DFT results

crystal & case & functional & remark & adsorption-induced deformation energy of the surface [eV] & adsorbate-slab interaction energy, excluding deformation energies [eV] & dispersion component of the adsorption energy from the nonlocal correlation functional [eV] & ΔZPE of adsorption [eV] & highest-frequency harmonic mode of the adsorbate [cm^-1] \\
\hline
atomic O adsorbed on α-quartz SiO2(10-10) with 7.6 vicinal silanols per nm² & coverage 0.76 per nm² & r²SCAN+rVV10 & at best metastable, as a reacted form is lower in r2SCAN+rVV10; a bond of the surface opens & 3.79 & -4.99 & -0.11 & 0.10 & 966 \\